DFT results

amorphous Ta2O5 with a surface OH concentration of 4.7 per nm², reaction O-H* + O-Ti(NMe2)3* → (O)2Ti(NMe2)2* + HNMe2 (later ligand exchange; following O-H* + Ti(NMe2)4 → O-Ti(NMe2)3* + HNMe2; the grafted Ti is bonded to two O and one OH of the surface), periodic surface cell, 1.27 nm² / r2SCAN+rVV10 (remark: one patch of a glass that a learned potential made) / ZPE correction to the reaction energy, with separated products as the final state: 0.02 eV
H12Si108 model of a-Si:H with 10% H, reaction Si-H + H2S → Si-SH + H2 of one molecule with one Si-H bond, d(Si–H) = 1.5 Å, site selected for a low-lying TS, Si attacked (1 H + 3 Si), H leaving (bonded to 1 Si) / r2SCAN+rVV10 (remark: a learned potential made the glass; some cells of the glass have a lower form) / zero-point energy correction to the energy of reaction (from the gas-phase molecule and the empty glass, with the by-product released as free gas): -0.09 eV
β-Si3N4(0001) with 6.0 NH2 and 6.0 NH per nm², etch step (*N)2Si(OH)2 + H2O(g) + NH3(g) → (*N)Si(OH)3 + *NH + NH3(g) (H2O breaking the Si-N back bond, with NH3 as the proton's relay; once the site has reacted with 1 H2O; the site also has a dative bond to *NH2), 1.50 nm² cell / r2SCAN+rVV10 (remark: other bonds change too) / zero-point energy correction to the reaction energy, from separated reactants to separated products: 0.07 eV
monoclinic HfO2(-111) hydroxylated to 2.3 terminal OH/nm² and 2.3 bridging OH/nm², with 2.3 H2O/nm², reaction O-H* + SiCl4 → O-SiCl3* + HCl (first ligand exchange), slab area 1.31 nm² per cell / r2SCAN+rVV10 (remark: other bonds change too) / zero-point energy correction to the reaction energy (separated reactants to separated products): -0.12 eV
Si(100)-(2×1):Cl with one Cl on each dimer atom, etch step (*Si)SiCl3 + F(g) → *Si• + SiCl3F(g) (F• breaking the last Si-Si back bond; once the site has reacted with 2 Cl2), 1.18 nm^2 surface supercell / r2SCAN+rVV10 (remark: includes the strain of a crowded layer) / zero-point energy correction to the reaction energy, from separated reactants to separated products: 0.06 eV
amorphous-phase InGaZnO4 with a clean, unfunctionalized surface, etch step (*Br)(*O)2ZnBr → the surface without it + ZnBr2(g) (ZnBr2 leaving; once the site has reacted with 2 HBr), at the Zn that starts bonded to O at 1.92, O at 2.03, Br at 2.33 and Br at 2.63 Å, whose 1.92 Å bond breaks, whose 2.03 Å bond breaks, 1.16 nm² cell / r2SCAN+rVV10 (remark: one patch of a glass that a learned potential made; other bonds change too) / ZPE correction to the reaction energy, separated products: -0.02 eV
Zr2Al2O7 (amorphous), reaction Al-O + HCl → Al-Cl + H-O of one molecule with one Al-O bond, at one 1.78 Å bond of the attacked AlO4 unit, selected for low transition-state energy, the leaving O bound to 1 Al and 2 Zr at 93° and 104° from the bond / r2SCAN+rVV10 (remark: a learned potential made the glass; other bonds change too; the molecule falls apart with no barrier; the attacked bond doesn't fully break) / zero-point vibrational energy correction to the reaction energy (isolated molecule and bare glass as reactants): 0.16 eV
amorphous Si2N2O terminated with 1.7 NH2, 3.4 OH and 3.4 NH groups per nm², etch step (*NH)2(*O)Si(OH) + HF(g) + H2O(g) → (*NH)2(*O)SiF + H2O(g) + H2O(g) (HF replacing OH, with H2O as the proton's relay), at the Si atom initially bonded to two O (1.62, 1.66 Å) and two N (1.70, 1.73 Å), 1.62 Å bond cleaved, 1.18 nm² surface cell / r2SCAN+rVV10 (remark: its edge-sharing tetrahedra may be unusually reactive; one patch of a glass that a learned potential made; one site of one small amorphous model; the surface is metastable, as it has a lower form) / zero-point energy correction to the reaction energy from separated reactants to separated products: 0.01 eV